DFT results

tetragonal Th16As2O29 (#121), Sc incorporated on the Th sublattice; the study of a defect (r²SCAN, along one configuration coordinate); full width at half-maximum (FWHM) of the defect-related PL band at 300 K 0.52 eV; HR factor of the defect 16.5
monoclinic Al2RhV3O12 (aluminum rhodium vanadium oxide) (#12), Ge incorporated on the vanadium sublattice; DFT-r2SCAN; full width at half-maximum (FWHM) of the defect-related PL band at 300 K 0.44 eV; HR factor of the defect 4.0
tetragonal ScInS3 (scandium indium sulfide) (#141), P incorporated on the S sublattice; DFT-r2SCAN; full width at half-maximum (FWHM) of the defect-related PL band at 300 K 0.38 eV; HR factor of the defect 16.6